First-principles data

Task: estimate the CCSD(T)//ωB97X-D3(BJ) result for the gas-phase dissociative electron attachment e⁻ + CH2(SiMe3)2 → CH2SiMe3⁻ + SiMe3 (parent molecule: bis(trimethylsilyl)methane) (remark: not checked against measurements).
Answer: Eth (thermochemical, 0 K) 3.05 eV

Q: What does ωB97M-V//ωB97X-D3(BJ) give for the gas-phase ion-pair formation e⁻ + AlCl3(PMe3) → AlCl2(PMe3)⁺ + Cl⁻ + e⁻ (remark: not checked against measurements)?
A: The Eth (thermochemical, 0 K) is 7.33 eV.